| Compound | Symmetry | Method | Remark | Result | observed |
|---|---|---|---|---|---|
| LiTlIn2I4 | P2/m | HSE06 | - | calculated direct band gap 1.75 eV; calculated band gap with SOC 1.44 eV; calculated spin-orbit-corrected direct band-gap energy 1.58 eV | - |
| SrAgSn | Imm2 | r²SCAN | - | stiffness coefficient c44 24.2 GPa; stiffness coefficient c55 39.1 GPa; stiffness coefficient c66 23.2 GPa | - |
| ZrNb2Ir | F-43m | r²SCAN | - | Zr 4d electron count per atom (filled states) 3.1; Zr 4d-band center vs. E_F (occupied states) -2.25 eV; Nb 4d electron count per atom (filled states) 4.3; Nb 4d-band center vs. E_F (occupied states) -1.86 eV; Ir 5d electron count per atom (filled states) 7.8; Ir 5d-band center vs. E_F (occupied states) -3.37 eV | - |
| Sr2Pd3AuAs4 | P-4m2 | r²SCAN | - | Sr 4d projected DOS at the Fermi level (states/eV per Sr atom) 0.21; Pd 4d projected DOS at the Fermi level (states/eV per Pd atom) 0.27; Au 5d projected DOS at the Fermi level (states/eV per Au atom) 0.14; As 4s projected DOS at the Fermi level (states/eV per As atom) 0.036; As 4p projected DOS at the Fermi level (states/eV per As atom) 0.40 | - |
| C28H28N2O4 | P-1 | r2SCAN+rVV10 | - | electron effective mass for density of states calculations 8.3 mₑ; conduction band effective density of states N_c at room temperature 6e+20 cm^-3; spacing of the two lowest CBs 0.00 eV; m_h* 6.7 mₑ; valence band DOS mass 6.1 mₑ; N_v at room temperature 3.8e+20 cm^-3 | - |
| Y5Pd2Sn | I4/mcm | r²SCAN | - | imaginary part of the dielectric constant due to interband transitions at 3 eV 7.7; imaginary part of the dielectric constant due to interband transitions at 5 eV 7.5 | - |
| Rh2IrZn5 | I4/mmm | r²SCAN | - | B_0 185 GPa | - |
| Sr3InGaSi2 | Imm2 | r²SCAN | - | magnitude of C_Q(Ga) 5.94 MHz; frequency of the uppermost Ga NQR line 3.02 MHz | - |
| C5H8N4OS | P21/c | r2SCAN+SOC | - | E_g (r2SCAN+SOC) 3.65 eV | - |
| Cu6ZrWS8 | F-43m | r²SCAN | - | B/G ratio 1.58; compressional wave velocity 4.15 km/s; shear-wave speed c_s 2.43 km/s; Debye sound velocity v_D 2.70 km/s; T_Debye 292 K; minimum lattice thermal conductivity κ_min 0.66 W/(m·K) | - |
| ZrIn3 | Pm-3m | r²SCAN | - | V/N 22.4 A^3/atom | - |
| Sr2NiPtIn4 | Amm2 | r²SCAN | metallic, and in good metals electrons carry most of the heat | B/G ratio 1.86; compressional wave velocity 3.53 km/s; shear-wave speed c_s 1.97 km/s; Debye sound velocity v_D 2.20 km/s; T_Debye 227 K; minimum lattice thermal conductivity κ_min 0.50 W/(m·K) | - |
| CaPd4As2 | Cmmm | r²SCAN | - | Pd 4d electron count per atom (filled states) 9.4; Pd 4d-band center vs. E_F (occupied states) -2.98 eV; As 4s electron count per atom (filled states) 1.6; As 4s-band center vs. E_F (occupied states) -12.00 eV; As 4p electron count per atom (filled states) 3.7; As 4p-band center vs. E_F (occupied states) -4.38 eV | - |
| Mg8Au2In3 | Cmmm | r²SCAN | - | Au 5d projected DOS at the Fermi level (states/eV per Au atom) 0.024; In 5s projected DOS at the Fermi level (states/eV per In atom) 0.088; In 5p projected DOS at the Fermi level (states/eV per In atom) 0.54 | - |
| Sc2TaGe2 | P4/mbm | r²SCAN | - | plasma frequency 2.06 eV; Fermi velocity v_F (rms) 2.99 ×10⁵ m/s; resistivity–mean free path product (ρλ) 37.7 ×10⁻¹⁶ Ω m²; minimum plasma frequency 0.91 eV; largest principal plasma frequency 2.44 eV; figure of merit ρλ along the optimal transport axis 27.7 ×10⁻¹⁶ Ω m² | - |
| Fe5Rh6Pt | Cmmm | r²SCAN | - | DOS at E_F with SOC 0.48 per eV per atom; cohesive energy including spin-orbit coupling 5.16 eV atom⁻¹ | - |
| CrW2Se2S4 | R3m | r2SCAN+rVV10 shifted to the HSE06 gap | - | calculated absorption edge offset above E_g 0.71 eV; photon energy at which the direct absorption coefficient reaches 10 μm⁻¹ 0.83 eV; α_direct at λ = 589 nm 14 per μm; photovoltaic efficiency limit of a 0.5 μm film from direct optical transitions 0.1 % | - |
| CaAu2Ga2 | P4/nmm | r²SCAN | - | Bader volume averaged over Ca sites 14.5 Å^3; Bader volume averaged over Au sites 26.8 Å^3; Bader volume averaged over Ga sites 16.6 Å^3 | - |
| Tl2CaPtO6 | P21/c | r²SCAN | - | O 2p electron count per atom (filled states) 4.9; band center ε_2p − E_VBM of occupied O states -3.09 eV | - |
| V6PtGe | Pm-3 | r²SCAN | - | V 3d projected DOS at the Fermi level (states/eV per V atom) 1.24; Pt 5d projected DOS at the Fermi level (states/eV per Pt atom) 0.38; Ge 4s projected DOS at the Fermi level (states/eV per Ge atom) 0.024; Ge 4p projected DOS at the Fermi level (states/eV per Ge atom) 0.21 | - |
| Ag2AuV3S6 | P-62m | r²SCAN | - | ρλ along the worst axis 768 ×10⁻¹⁶ Ω m² | - |
| MgZr2Rh3 | Cmmm | r²SCAN | - | stiffness coefficient c11 216 GPa; stiffness coefficient c12 111 GPa; stiffness coefficient c13 144 GPa; stiffness coefficient c22 217 GPa; stiffness coefficient c23 154 GPa; stiffness coefficient c33 199 GPa | - |
| antimony selenide (Sb2Se3) | P21/m | HSE06 | - | calculated band gap 0.50 eV | Sb2Se3 (orthorhombic, Pnma): band gap = 1.2 eV |
| InTiMoO6 | P42nm | r2SCAN+U | - | B_0 219 GPa | - |